First-principles data

Pt2Si [I4/mmm], free-standing 0.7 nm thick (001) film, 5 atomic layers, both faces Si-terminated, 300 K, current along [110] / PBEsol on rescaled r²SCAN geometries (remark: not checked against measurements) / width-normalised ballistic conductance for a chemical potential shift of -0.2 eV 4.96 G₀/nm / width-normalised ballistic conductance for a chemical potential shift of -0.1 eV 6.41 G₀/nm / width-normalised ballistic conductance for a chemical potential shift of +0.1 eV 6.10 G₀/nm / width-normalised ballistic conductance for a chemical potential shift of +0.2 eV 6.09 G₀/nm
ZrSi2 [Cmcm], free-standing 3.22 nm thick (010) film, 21 atomic layers, both faces Si-terminated and cut 2.14 Å above the next Zr layer, 300 K, current along [001] / RPBE on rescaled r²SCAN geometries (remark: not checked against measurements) / width-normalised ballistic conductance for a chemical potential shift of -0.2 eV 17.4 G₀/nm / width-normalised ballistic conductance for a chemical potential shift of -0.1 eV 17.2 G₀/nm / width-normalised ballistic conductance for a chemical potential shift of +0.1 eV 17.4 G₀/nm / width-normalised ballistic conductance for a chemical potential shift of +0.2 eV 16.9 G₀/nm
Ti [P63/mmc], substrate-free layer, 1.11 nm thick, parallel to the (10-11) plane, 10-atomic-layer slab, Ti termination on both sides, each cut 0.37 Å above the adjacent layer, 300 K, current ∥ [11-2-3] / RPBE on rescaled r²SCAN geometries (remark: not checked against measurements; functionals differ widely on its moments) / ballistic electrical conductance per unit transverse length 3.77 G₀/nm / specific ballistic conductance Gb/A 0.259 ×10¹⁵ S/m² / ratio of ballistic conductance per cross-sectional area to that of the bulk 0.387 / σ/σ_bulk (same constant τ) 0.139 / max(Gup, G_down)/G_total in the ballistic limit 50 %
Nb3Al [Pm-3n], substrate-free layer, 1.5 nm thick, parallel to the (100) plane, 11 atomic planes, Al/Nb termination top and bottom, 300 K, I ∥ less conductive in-plane <100> axis / RPBE on rescaled r²SCAN geometries (remark: not checked against measurements; functionals differ widely on its moments) / ballistic electrical conductance per unit transverse length 7.27 G₀/nm / specific ballistic conductance Gb/A 0.374 ×10¹⁵ S/m² / ratio of ballistic conductance per cross-sectional area to that of the bulk 0.389 / σ/σ_bulk (same constant τ) 0.204
MoP [P-6m2], substrate-free layer, 1.13 nm thick, parallel to the (11-20) plane, slab of 7 atomic layers, ordered O adlayer (5.6 atoms/nm²) on the top surface, 300 K, transport along [0001] / PBEsol on rescaled r²SCAN geometries (remark: not checked against measurements; functionals differ widely on its moments) / width-normalised ballistic conductance for a chemical potential shift of -0.2 eV 7.67 G₀/nm / width-normalised ballistic conductance for a chemical potential shift of -0.1 eV 6.76 G₀/nm / width-normalised ballistic conductance for a chemical potential shift of +0.1 eV 7.82 G₀/nm / width-normalised ballistic conductance for a chemical potential shift of +0.2 eV 6.83 G₀/nm
CuAl2 [I4/mcm], substrate-free layer, 1.1 nm thick, parallel to the (100) plane, 11 atomic layers, Al termination on both faces, as-cut d12 = 1.09 Å to the subsurface Al layer, ordered O overlayer on the top face, coverage 3.5 atoms nm⁻², T = 300 K, I ∥ [010] / RPBE on rescaled r²SCAN geometries (remark: not checked against measurements; partly reconstructed from the ideal cut) / width-normalised ballistic conductance for a chemical potential shift of -0.2 eV 7.58 G₀/nm / width-normalised ballistic conductance for a chemical potential shift of -0.1 eV 7.16 G₀/nm / width-normalised ballistic conductance for a chemical potential shift of +0.1 eV 7.46 G₀/nm / width-normalised ballistic conductance for a chemical potential shift of +0.2 eV 7.72 G₀/nm
Pt [Fm-3m], substrate-free layer, 0.68 nm thick, parallel to the (111) plane, slab of 3 atomic layers, ordered Cl adlayer (7.5 atoms/nm²) on the top surface, 300 K, transport along [1-21] / RPBE on rescaled PBEsol geometries (remark: not checked against measurements; the adsorbed atoms are so close that they probably repel and overlap) / ballistic electrical conductance per unit transverse length 13.9 G₀/nm / specific ballistic conductance Gb/A 1.56 ×10¹⁵ S/m² / ratio of ballistic conductance per cross-sectional area to that of the bulk 0.765 / σ/σ_bulk (same constant τ) 0.621 / ballistic conductance normalized to the clean-film value in the same crystallographic direction 0.910
OsSi [Pm-3m], free-standing 1.46 nm thick (110) film, 7 atomic layers, 300 K, current along [1-10] / DFT (r2SCAN) (remark: not checked against measurements) / width-normalised ballistic conductance for a chemical potential shift of -0.2 eV 10.5 G₀/nm / width-normalised ballistic conductance for a chemical potential shift of -0.1 eV 9.02 G₀/nm / width-normalised ballistic conductance for a chemical potential shift of +0.1 eV 5.61 G₀/nm / width-normalised ballistic conductance for a chemical potential shift of +0.2 eV 5.36 G₀/nm
RuSi [Pm-3m], substrate-free layer, 1.44 nm thick, parallel to the (110) plane, 7 atomic layers thick, [1-10] transport direction, T = 300 K / RPBE on rescaled r²SCAN geometries (remark: not checked against measurements) / ballistic electrical conductance per unit transverse length 8.83 G₀/nm / specific ballistic conductance Gb/A 0.469 ×10¹⁵ S/m² / ratio of ballistic conductance per cross-sectional area to that of the bulk 1.06 / σ/σ_bulk (same constant τ) 0.765
Al3Ir [P63/mmc], substrate-free layer, 1.93 nm thick, parallel to the (0001) plane, 15-atomic-layer slab, Al-terminated on both sides, unrelaxed spacing of 1.32 Å to the subsurface Al/Ir layer, T = 300 K, transport along [1-100] / PBEsol on rescaled r²SCAN geometries (remark: not checked against measurements) / width-normalised ballistic conductance for a chemical potential shift of -0.2 eV 9.05 G₀/nm / width-normalised ballistic conductance for a chemical potential shift of -0.1 eV 8.63 G₀/nm / width-normalised ballistic conductance for a chemical potential shift of +0.1 eV 8.85 G₀/nm / width-normalised ballistic conductance for a chemical potential shift of +0.2 eV 9.05 G₀/nm
Os [P63/mmc], substrate-free layer, 3.01 nm thick, parallel to the (11-20) plane, 22 atomic layers thick, [0001] transport direction, T = 300 K / RPBE on rescaled r²SCAN geometries (remark: not checked against measurements; functionals differ widely on its moments) / ballistic electrical conductance per unit transverse length 39.1 G₀/nm / specific ballistic conductance Gb/A 0.997 ×10¹⁵ S/m² / ratio of ballistic conductance per cross-sectional area to that of the bulk 0.705 / σ/σ_bulk (same constant τ) 0.479 / percentage of ballistic conductance carried by majority-spin electrons 51 %
Al3Hf [I4/mmm], substrate-free layer, 1.16 nm thick, parallel to the (101) plane, D022, 13 layers thick, both faces Al-terminated, termination plane 0.90 Å over the next Al layer, T = 300 K, conduction along [1-1-1] / PBEsol + non-self-consistent spin-orbit coupling on rescaled r²SCAN geometries (remark: not checked against measurements; partly reconstructed from the ideal cut) / ballistic electrical conductance per unit transverse length 5.10 G₀/nm / specific ballistic conductance Gb/A 0.340 ×10¹⁵ S/m² / ratio of ballistic conductance per cross-sectional area to that of the bulk 0.708 / σ/σ_bulk (same constant τ) 0.558
Re [P63/mmc], substrate-free layer, 1.12 nm thick, parallel to the (0001) plane, 5 atomic layers thick, [11-20] transport direction, T = 300 K / DFT (r2SCAN) (remark: not checked against measurements) / ballistic electrical conductance per unit transverse length 18.2 G₀/nm / specific ballistic conductance Gb/A 1.27 ×10¹⁵ S/m² / ratio of ballistic conductance per cross-sectional area to that of the bulk 1.14 / σ/σ_bulk (same constant τ) 1.28
TiSi2 [Cmcm], substrate-free layer, 1.78 nm thick, parallel to the (001) plane, 10 atomic layers thick, [1-10] transport direction, T = 300 K / PBEsol on rescaled r²SCAN geometries (remark: not checked against measurements) / ballistic electrical conductance per unit transverse length 3.01 G₀/nm / specific ballistic conductance Gb/A 0.132 ×10¹⁵ S/m² / ratio of ballistic conductance per cross-sectional area to that of the bulk 0.524 / σ/σ_bulk (same constant τ) 0.336
TaAs [I41md], substrate-free layer, 1.17 nm thick, parallel to the (001) plane, 8 atomic layers thick, inequivalent surfaces, Ta-terminated top covered by an ordered nitrogen overlayer at 8.4 atoms nm⁻², T = 300 K, current ∥ the more conductive in-plane ⟨100⟩ axis / DFT (r2SCAN) (remark: not checked against measurements) / width-normalised ballistic conductance for a chemical potential shift of -0.2 eV 6.70 G₀/nm / width-normalised ballistic conductance for a chemical potential shift of -0.1 eV 7.01 G₀/nm / width-normalised ballistic conductance for a chemical potential shift of +0.1 eV 4.07 G₀/nm / width-normalised ballistic conductance for a chemical potential shift of +0.2 eV 3.31 G₀/nm
Mo [Im-3m], substrate-free layer, 1.18 nm thick, parallel to the (111) plane, slab of 13 atomic layers, ordered F adlayer (5.8 atoms/nm²) on the top surface, 300 K, transport along [10-1] / DFT (r2SCAN) (remark: not checked against measurements) / width-normalised ballistic conductance for a chemical potential shift of -0.2 eV 6.70 G₀/nm / width-normalised ballistic conductance for a chemical potential shift of -0.1 eV 6.66 G₀/nm / width-normalised ballistic conductance for a chemical potential shift of +0.1 eV 6.03 G₀/nm / width-normalised ballistic conductance for a chemical potential shift of +0.2 eV 5.24 G₀/nm
TaP [I41md], substrate-free layer, 1.14 nm thick, parallel to the (001) plane, 8 atomic layers thick, inequivalent surfaces, Ta-terminated top covered by an ordered chlorine overlayer at 9 atoms nm⁻², T = 300 K, current ∥ the more conductive in-plane ⟨100⟩ axis / RPBE on rescaled r²SCAN geometries (remark: not checked against measurements) / ballistic electrical conductance per unit transverse length 6.71 G₀/nm / specific ballistic conductance Gb/A 0.453 ×10¹⁵ S/m² / ratio of ballistic conductance per cross-sectional area to that of the bulk 8.98 / σ/σ_bulk (same constant τ) 7.30
Ru2Al3 [I4/mmm], substrate-free layer, 0.87 nm thick, parallel to the (110) plane, 4 atomic layers thick, [1-10] transport direction, T = 300 K / PBEsol + non-self-consistent spin-orbit coupling on rescaled r²SCAN geometries (remark: not checked against measurements) / ballistic electrical conductance per unit transverse length 5.57 G₀/nm / specific ballistic conductance Gb/A 0.497 ×10¹⁵ S/m² / ratio of ballistic conductance per cross-sectional area to that of the bulk 0.973 / σ/σ_bulk (same constant τ) 0.642
Ir [Fm-3m], free-standing 3.11 nm thick (111) film, 14 atomic layers, with 7.8 N atoms/nm² adsorbed in an ordered layer on the top face, 300 K, current along [1-21] / RPBE on rescaled r²SCAN geometries (remark: not checked against measurements) / width-normalised ballistic conductance for a chemical potential shift of -0.2 eV 59.4 G₀/nm / width-normalised ballistic conductance for a chemical potential shift of -0.1 eV 60.9 G₀/nm / width-normalised ballistic conductance for a chemical potential shift of +0.1 eV 58.8 G₀/nm / width-normalised ballistic conductance for a chemical potential shift of +0.2 eV 58.5 G₀/nm
Al2Sc [Fd-3m], free-standing 0.36 nm thick (110) film, 3 atomic layers, both faces Al-terminated, 300 K, current along [1-10] / PBEsol on rescaled r²SCAN geometries (remark: not checked against measurements) / ballistic electrical conductance per unit transverse length 4.59 G₀/nm / specific ballistic conductance Gb/A 1.00 ×10¹⁵ S/m² / ratio of ballistic conductance per cross-sectional area to that of the bulk 1.84 / σ/σ_bulk (same constant τ) 1.78 / percentage of ballistic conductance carried by majority-spin electrons 49 %
Pd2Al3 [P-3m1], substrate-free layer, 0.8 nm thick, parallel to the (10-10) plane, 7 atomic layers, Al-terminated on both sides, T = 300 K, transport along [1-210] / PBEsol + non-self-consistent spin-orbit coupling on rescaled r²SCAN geometries (remark: not checked against measurements) / ballistic electrical conductance per unit transverse length 4.52 G₀/nm / specific ballistic conductance Gb/A 0.437 ×10¹⁵ S/m² / ratio of ballistic conductance per cross-sectional area to that of the bulk 0.787 / σ/σ_bulk (same constant τ) 0.583
WSi2 [I4/mmm], substrate-free layer, 1.14 nm thick, parallel to the (110) plane, slab of 5 atomic layers, ordered H adlayer (5.6 atoms/nm²) on the top surface, 300 K, transport along [1-10] / PBEsol on rescaled r²SCAN geometries (remark: not checked against measurements) / ballistic electrical conductance per unit transverse length 6.48 G₀/nm / specific ballistic conductance Gb/A 0.442 ×10¹⁵ S/m² / ratio of ballistic conductance per cross-sectional area to that of the bulk 3.22 / σ/σ_bulk (same constant τ) 1.79 / ballistic conductance normalized to the clean-film value in the same crystallographic direction 0.934
Ni [Fm-3m], free-standing 1 nm thick (111) film, 5 atomic layers, 300 K, current along [10-1] / r²SCAN on rescaled PBEsol geometries (remark: not checked against measurements) / width-normalised ballistic conductance for a chemical potential shift of -0.2 eV 18.5 G₀/nm / width-normalised ballistic conductance for a chemical potential shift of -0.1 eV 19.1 G₀/nm / width-normalised ballistic conductance for a chemical potential shift of +0.1 eV 19.7 G₀/nm / width-normalised ballistic conductance for a chemical potential shift of +0.2 eV 20.1 G₀/nm
MoSi2 [I4/mmm], substrate-free layer, 2.94 nm thick, parallel to the (110) plane, slab of 13 atomic layers, ordered F adlayer (5.6 atoms/nm²) on the top surface, 300 K, transport along [1-10] / DFT (r2SCAN) (remark: not checked against measurements) / ballistic electrical conductance per unit transverse length 7.45 G₀/nm / specific ballistic conductance Gb/A 0.196 ×10¹⁵ S/m² / ratio of ballistic conductance per cross-sectional area to that of the bulk 1.74 / σ/σ_bulk (same constant τ) 1.23 / ballistic conductance normalized to the clean-film value in the same crystallographic direction 0.926
HfSi2 [Cmcm], free-standing 1.89 nm thick (110) film, 32 atomic layers, both faces Si-terminated and cut 0.38 Å above the next Si layer, 300 K, current along [001] / DFT (r2SCAN) (remark: not checked against measurements) / width-normalised ballistic conductance for a chemical potential shift of -0.2 eV 6.26 G₀/nm / width-normalised ballistic conductance for a chemical potential shift of -0.1 eV 6.64 G₀/nm / width-normalised ballistic conductance for a chemical potential shift of +0.1 eV 5.91 G₀/nm / width-normalised ballistic conductance for a chemical potential shift of +0.2 eV 6.14 G₀/nm
Ag [Fm-3m], substrate-free layer, 1.19 nm thick, parallel to the (111) plane, slab of 5 atomic layers, ordered N adlayer (6.9 atoms/nm²) on the top surface, 300 K, transport along [1-21] / DFT (r2SCAN) (remark: not checked against measurements; magnetic here, unlike the bulk, perhaps spuriously; functionals differ widely on its moments; the adsorbed layer is unstable against desorbing as molecules) / ballistic electrical conductance per unit transverse length 9.31 G₀/nm / specific ballistic conductance Gb/A 0.609 ×10¹⁵ S/m² / ratio of ballistic conductance per cross-sectional area to that of the bulk 0.701 / σ/σ_bulk (same constant τ) 0.452 / percentage of ballistic conductance carried by majority-spin electrons 47 % / ballistic conductance normalized to the clean-film value in the same crystallographic direction 0.699
TaN [P-6m2], substrate-free layer, 1.3 nm thick, parallel to the (0001) plane, 9 atomic layers, Ta-terminated on both sides, ordered O adlayer of 6.7 atoms/nm² on the top surface, T = 300 K, transport along [11-20] / PBEsol + non-self-consistent spin-orbit coupling on rescaled r²SCAN geometries (remark: not checked against measurements; a slightly lower magnetic state may exist) / width-normalised ballistic conductance for a chemical potential shift of -0.2 eV 8.84 G₀/nm / width-normalised ballistic conductance for a chemical potential shift of -0.1 eV 8.09 G₀/nm / width-normalised ballistic conductance for a chemical potential shift of +0.1 eV 6.40 G₀/nm / width-normalised ballistic conductance for a chemical potential shift of +0.2 eV 5.25 G₀/nm
Ta2N [P-3m1], free-standing 0.98 nm thick (0001) film, 6 atomic layers, both faces Ta-terminated and cut 1.26 Å above the next N layer, 300 K, current along [11-20] / RPBE on rescaled r²SCAN geometries (remark: not checked against measurements) / width-normalised ballistic conductance for a chemical potential shift of -0.2 eV 10.6 G₀/nm / width-normalised ballistic conductance for a chemical potential shift of -0.1 eV 8.22 G₀/nm / width-normalised ballistic conductance for a chemical potential shift of +0.1 eV 7.80 G₀/nm / width-normalised ballistic conductance for a chemical potential shift of +0.2 eV 7.85 G₀/nm
CoSi [P213], substrate-free layer, 1.75 nm thick, parallel to the (100) plane, 32 at. layers, each face Co/Si-term. and cut 0.87 Å above next Co/Si layer, ordered O(ads) on top face, 5.2 at./nm², T = 300 K, I ∥ higher-conductance in-plane <100> / PBEsol on rescaled r²SCAN geometries (remark: not checked against measurements) / ballistic electrical conductance per unit transverse length 4.82 G₀/nm / specific ballistic conductance Gb/A 0.213 ×10¹⁵ S/m² / ratio of ballistic conductance per cross-sectional area to that of the bulk 2.81 / σ/σ_bulk (same constant τ) 2.08 / percentage of ballistic conductance carried by majority-spin electrons 50 %
Rh [Fm-3m], free-standing 3.95 nm thick (111) film, 18 atomic layers, 300 K, current along [1-21] / PBEsol on rescaled r²SCAN geometries (remark: not checked against measurements; functionals differ widely on its moments) / width-normalised ballistic conductance for a chemical potential shift of -0.2 eV 95.4 G₀/nm / width-normalised ballistic conductance for a chemical potential shift of -0.1 eV 92.8 G₀/nm / width-normalised ballistic conductance for a chemical potential shift of +0.1 eV 93.2 G₀/nm / width-normalised ballistic conductance for a chemical potential shift of +0.2 eV 93.2 G₀/nm
Cu3Al [Pmmn], substrate-free layer, 0.45 nm thick, parallel to the (001) plane, a shorter than b, 4 atomic layers, Al/Cu-terminated on both faces, cut 0.77 Å above the next Cu layer, 300 K, current along [010] / DFT (r2SCAN) (remark: not checked against measurements) / ballistic electrical conductance per unit transverse length 8.21 G₀/nm / specific ballistic conductance Gb/A 1.42 ×10¹⁵ S/m² / ratio of ballistic conductance per cross-sectional area to that of the bulk 1.51 / σ/σ_bulk (same constant τ) 1.64
NbSi2 [P6222], substrate-free layer, 1.32 nm thick, parallel to the (0001) plane, 6 atomic layers thick, [11-20] transport direction, T = 300 K / RPBE on rescaled r²SCAN geometries (remark: not checked against measurements) / width-normalised ballistic conductance for a chemical potential shift of -0.2 eV 8.11 G₀/nm / width-normalised ballistic conductance for a chemical potential shift of -0.1 eV 8.73 G₀/nm / width-normalised ballistic conductance for a chemical potential shift of +0.1 eV 7.76 G₀/nm / width-normalised ballistic conductance for a chemical potential shift of +0.2 eV 8.18 G₀/nm